First-principles data

- CuSn2 [Fm-3m], (111) facet, thickness t = 18.5 Å: HSE06 electronic density of states near the Fermi level (within about 0.2 eV) 0.377 states/eV per atom
- Al3Ga2Mg2 [C2/m], (100) facet, thickness t = 9.4 Å: PET-MAD-S 1.6 (machine-learned potential) γ_surf 0.78 J/m²
- ZrMoN2 [P31m], neutral Zr-on-Mo antisite (6-fold site), 36-atom cell, from the pure elements: rVV10 (remark: doubtful: it includes the strain energy of another functional's geometry) formation enthalpy -2.25 eV
- In5Sr [F-43m], neutral indium interstitial (In(i)), 24-site supercell, μ_In at the In-rich limit: PBEsol (remark: doubtful) formation enthalpy 0.21 eV
- ZrMoGe [Pnma], (010) surface, 7.1 Å film: PBEsol electron work function 3.94 eV
- CaTe3Y2, (010)-oriented slab, thickness t ≈ 9 Å: PBEsol electron work function 2.85 eV
- BiBr5Sr4 [C2/m], (100) facet, thickness t = 9.2 Å: LDA (remark: doubtful: it includes the strain energy of another functional's geometry) γ_surf 0.19 J/m²
- In6La5Y [Immm]: WC (remark: doubtful: it includes the strain energy of another functional's geometry) heat of formation -0.52 eV per atom
- Au2Cu13 [P-1], (001) facet, thickness t = 11.0 Å: HSE06 electron work function 4.40 eV
- ZnCdAc4O8 [Cmmm]: r²SCAN effective mass of electrons 0.51 m₀
- C7Nb2W5 [P-6m2]: rVV10 electronic density of states near the Fermi level (within about 0.4 eV) 0.358 states/eV per atom
- B3SnTa4 [P63/mmc], neutral tin-on-tantalum antisite (Sn(Ta)) (6-fold site), supercell size: 48 atoms, reference: pure elements: PET-OMat-S (machine-learned potential) formation enthalpy 6.10 eV
- P [Amm2], neutral P vacancy (site 1 of 4), 24-atom cell, from the pure elements: MACE-MPA-0+D3(BJ) (machine-learned potential) formation enthalpy 0.01 eV
- Fe4Mn2Ni [R-3m]: MEAM (force field) isotropic shear modulus μ (Hill approximation) 46.50 GPa, E_VRH 127.4 GPa, elastic stiffness constant C11 250.2 GPa, elastic stiffness constant C12 130.8 GPa, elastic stiffness constant C13 111.3 GPa, elastic stiffness constant C33 264.3 GPa
- Mn5Co6Si [Immm]: r²SCAN heat of formation -0.27 eV per atom
- InMg2Rh3 [P4/mmm], (101) facet, thickness t = 11.9 Å: HSE06 (remark: doubtful: it includes the strain energy of another functional's geometry) γ_surf 1.83 J/m²